According to r2SCAN, P on Ir's site at the intrinsic stacking fault on (111) in Ir (space group Fm-3m) has a QTAIM charge of P in the site adjacent to the fault plane of 0.19 e, a nearest-neighbour distance of P at the site closest to the fault plane of 2.383 Å, a phosphorus Bader net charge away from the fault (bulk-like site) of 0.16 e, a nearest-neighbor distance of P far from the fault of 2.425 Å and a relaxation volume far from the fault of -0.1 Å3. According to r2SCAN, a zirconium-for-indium substitution in zinc-blende InP (in the q = +1 charge state) has a q_Bader(P) averaged over 4 atoms 2.5 Å from the defect center of -1.04 e and a q_Bader(In) averaged over 12 atoms 4.2 Å from the defect center of 0.82 e. At the r2SCAN level, N on C's site next to P on C's site in 4H-SiC (space group P63mc) (4H polytype, charge 0, on the C site with 4 Si at 1.89 Å and the C site with 4 Si at 1.88 to 1.90 Å, atom: P with 4 Si at 2.15 to 2.29 Å, part of the defect) shows a ground-state Bader charge of P of -1.96 e. According to r2SCAN, substitutional P on the N site at the (10-10) IDB* in AlN (space group P6_3mc, no. 186) (in the q = 0 charge state) has a QTAIM charge of P in the site adjacent to the fault plane of -2.39 e, a nearest-neighbour distance of P at the site closest to the fault plane of 2.163 Å, a phosphorus Bader net charge away from the fault (bulk-like site) of -2.37 e, a nearest-neighbor distance of P far from the fault of 2.177 Å and a relaxation volume far from the fault of 15.3 Å3. At the r2SCAN level, C on Si's site next to P on Si's site in α-quartz SiO2 (space group P3221) (charge +1, atom: P with 4 O at 1.47 to 1.58 Å, part of the defect) shows a ground-state Bader charge of P of 3.76 e.